DFT results

compound & space group & method & remark & result \\
\hline
Ge grown at 900 °C and doped with Ga to 10^20.44 cm⁻³ & - & VASP (PBEsol) & in holes, at the solubility limit & log10 of the maximum achievable doping in cm⁻³ 20.96 \\
SiO2: α-quartz with 2 O and 2 H added, structure e7dce9 & - & r²SCAN & - & E_rel (start = 0) -0.12 eV \\
VNi2Pd4Pt3 & P4/mmm & r²SCAN & - & crystallographic density Dx 13.92 g cm⁻³; signed distance to the hull of all other phases (positive above) 26 meV per atom; E_coh per atom 4.95 eV atom⁻¹; DOS at EF 0.98 per eV per atom \\
Li3Ba4SiP2 & R3m & r²SCAN & - & crystallographic density Dx 3.42 g cm⁻³ \\